First-principles data

* GdSeBr (Pmmn): HSE06 calculated band gap 3.27 eV
* TiSnSe (P4/nmm): r2SCAN g(EF) 0.37 per eV per atom
* VFeCoBe (F-43m): r2SCAN atomic volume 10.0 Å3/atom
* CoRhAs (Pnma): r2SCAN magnetization 0.25 T, spin polarisation P(EF) -48 %
* Ni14PtCu (Amm2): r2SCAN magnetization M 0.64 μ_B/atom
* Ba3Au2Sn3 (Cmcm): r2SCAN Ba 5p orbital occupancy per atom 6.0, normalized first moment of the occupied Ba 5p projected density of states about EF -13.77 eV, Au 5d orbital occupancy per atom 9.7, normalized first moment of the occupied Au 5d projected density of states about EF -4.42 eV, Sn 5s orbital occupancy per atom 1.7, normalized first moment of the occupied Sn 5s projected density of states about EF -6.96 eV
* Ca2ErRuO6 (P21/c), 99Ru Mössbauer spectrum: r2SCAN δIS (Ru, rel. to Ru metal) 0.07 mm/s, eQV_zz(Ru) -0.10 mm/s, electric field gradient Vzz at Ru -1.24 ×10²¹ V/m², (Vxx − Vyy)/Vzz at the Ru site 0.80
* Ba4MgGe2N6 (Fddd): r2SCAN calculated direct gap Eg^dir 2.31 eV
* BaLaAgCl6 (P-31c): r²SCAN+rVV10 NN Ag–Cl separation 2.75 angstrom, NN La–Cl separation 2.79 angstrom, NN Ba–Cl separation 3.06 angstrom
* AgGeS2 (Pmn21): r2SCAN average interband ε₂ between 800 and 2500 nm 5.2
* Hf4MnN2 (Cmcm): r2SCAN formation energy -1.14 eV atom⁻¹
* CsMnP (P4/nmm): HSE06 calculated direct gap Eg^dir 1.54 eV
* PdCuAuIn (Pmmm): r2SCAN NN Cu–Au separation 2.77 angstrom, NN Pd–In separation 2.77 angstrom
* SrPb2UO8 (Cmmm): r2SCAN formation energy -2.10 eV atom⁻¹
* AgPb2Br5 (C2/c): r²SCAN+rVV10 effective mass of conduction electrons along a direction inclined 11° to the reciprocal lattice vector a* 0.53 m0, electron effective mass at 11° from the c axis 1.1 m0, electron effective mass along b 1.6 m0
* C12H12Cl4N2O2Pu (P-1): r²SCAN+rVV10 electron effective mass for density of states calculations 18 m0, effective density of states for electrons at room temperature 1.8e+21 cm⁻³, energy offset of the next same-spin conduction band 0.18 eV, energy separation to the opposite-spin conduction band minimum 0.30 eV, mh* 24 m0, mh* (DOS) 10 m0
* Y2MgIrO6 (P21/c): r²SCAN shifted to the HSE06 gap calculated absorption onset relative to the band gap 0.00 eV, optical absorption edge at 10 μm⁻¹ (direct transitions only) 1.55 eV, direct absorption coefficient at 589 nm 11 per μm, ideal solar cell efficiency for a 0.5 μm thick absorber with direct absorption only 26.0 %
* RbScAu2Sb2 (P-3m1): r²SCAN+rVV10 optical absorption per unit volume of a small spherical particle in water between 400 and 700 nm 15 μm²/μm³, optical absorption per unit volume of a small spherical particle in water between 700 and 1350 nm 4.0 μm²/μm³
* TbCo2B2 (I4/mmm): r2SCAN interband part of Im ε(ω) at a photon energy of 3 eV 8.8, interband part of Im ε(ω) at a photon energy of 5 eV 8.1
* CaYRu2Si4 (Pm): r2SCAN shear modulus 59.8 GPa, Young's modulus 155 GPa, lateral contraction ratio ν 0.30, ρ 5.16 g/cm³, bulk modulus B 127 GPa, Ranganathan–Ostoja-Starzewski anisotropy index 0.61
* Ba2Ni4Ga3Sn (P-4m2): r2SCAN Ba 5p orbital occupancy per atom 5.9, normalized first moment of the occupied Ba 5p projected density of states about EF -13.14 eV, Ni 3d orbital occupancy per atom 9.0, normalized first moment of the occupied Ni 3d projected density of states about EF -1.58 eV, Ga 4s orbital occupancy per atom 1.5, normalized first moment of the occupied Ga 4s projected density of states about EF -6.22 eV
* Ti2NiIr9 (P4/mmm): r2SCAN avg. Bader vol. (Ti) 8.2 Å^3, avg. Bader vol. (Ni) 9.7 Å^3, avg. Bader vol. (Ir) 15.8 Å^3
* Cs2GaTiS4 (Fddd): r²SCAN+rVV10 me* along a 6.8 m0, electron effective mass along b 9.5 m0, c-axis electron effective mass 20 m0
* Rb2MoSe3 (C2/m): r²SCAN+rVV10 magnetization M 0.00 μ_B/atom
* SrCa3Au4 (P4/mmm): r2SCAN Au 5d orbital occupancy per atom 9.9, normalized first moment of the occupied Au 5d projected density of states about EF -4.70 eV
* Y2TiPt4Ge3 (P-4m2): r2SCAN magnitude of the Ti spin magnetic moment with spin-orbit coupling 0.16 Bohr magnetons, net spin magnetisation including spin-orbit coupling 0.49 μB per formula unit
* Y2MgZn4Ga3 (P-4m2): r2SCAN g(EF) 0.29 per eV per atom
* V4O3F9 (P1): HSE06 calculated direct gap Eg^dir 2.35 eV
* K3Ca2RuO6 (C2/m): r²SCAN shifted to the HSE06 gap refractive index at 589 nm normal to the ab plane 2.01, refractive index along the a axis at 589 nm 2.08, b-axis refractive index at 589 nm 2.09
* Sr2Pd4Zn3Ge (P-4m2): r2SCAN avg. Bader vol. (Sr) 18.5 Å^3, avg. Bader vol. (Pd) 23.2 Å^3, avg. Bader vol. (Zn) 16.0 Å^3, avg. Bader vol. (Ge) 19.3 Å^3
* NiPd5Al2 (Pbam): r2SCAN resistivity–mean free path product along the worst axis 17.8 ×10⁻¹⁶ Ω m², spin polarization P of the electric current 38 %
* Ba2GeN2 (Cmce): r2SCAN (remark: metallic, and in good metals electrons carry most of the heat) K/G 2.52, P-wave velocity VP 3.73 km/s, transverse sound velocity 1.90 km/s, average elastic wave velocity vm 2.13 km/s, Debye temp. 225 K, minimum lattice contribution to the thermal conductivity 0.53 W/(m·K)